r2SCAN+rVV10 on rescaled r2SCAN geometries gives a H interstitial in titanium disilicide (TiSi2) (space group #70) (another low site, H next to 2 Si and 2 Ti, 1.50 Å from the nearest ideal Si site) (remark: not checked against measurements) an energy relative to the most stable r2SCAN site (H with 2 Si and 2 Ti neighbors) excluding zero-point energy of 0.08 eV.

RPBE on rescaled r2SCAN geometries gives interstitial O in NiAl (space group Pm-3m) (another low site, O next to 3 Al and 2 Ni, 1.47 Å from the nearest ideal Ni site) (remark: not checked against measurements) an energy relative to the most stable r2SCAN site (O with 2 Al and 2 Ni neighbors) excluding zero-point energy of 0.12 eV.

r2SCAN meta-GGA gives interstitial H in W2C (space group P-31m) (another low site, H takes a site of C and pushes that atom out, H next to 6 W, host C displaced off the lattice sites, 0.42 Å from the nearest ideal C site) (remark: not checked against measurements) an energy relative to the most stable r2SCAN site (H with 6 W and 2 C neighbors) excluding zero-point energy of 0.25 eV.